Simulation summary

We ran r2SCAN meta-GGA on amorphous Fe70B25Nb5 (remark: a learned potential made the glass) and found that its constant-volume specific heat (harmonic approximation, 500 K) is 0.502 J/(g K) and its constant-volume specific heat (harmonic approximation, 600 K) is 0.512 J/(g K). When amorphous Al2O3/Nb2O5-doped HfO2 (10.8 mol% Al2O3 and 2.8 mol% Nb2O5) is calculated with r2SCAN+rVV10 (remark: a learned potential made the glass), the constant-volume specific heat (harmonic approximation, 500 K) is 0.365 J/(g K) and the constant-volume specific heat (harmonic approximation, 600 K) is 0.378 J/(g K). When amorphous Al78Si22 oxynitride with 50% N is calculated with r2SCAN+rVV10 (remark: a learned potential made the glass; this method failed its lab check; its conductivities tend to be low), the thermal conductivity (Allen-Feldman, 300 K) is 1.49 W m⁻¹ K⁻¹ and the thermal diffusivity α at 300 K is 0.639 mm²/s. We ran r2SCAN+rVV10 on amorphous Ga2O3-ZnO (38.7 mol% ZnO, balance Ga2O3) (remark: a learned potential made the glass; this method failed its lab check; its conductivities tend to be low) and found that its thermal conductivity (Allen-Feldman, 300 K) is 0.823 W m⁻¹ K⁻¹ and its thermal diffusivity α at 300 K is 0.322 mm²/s.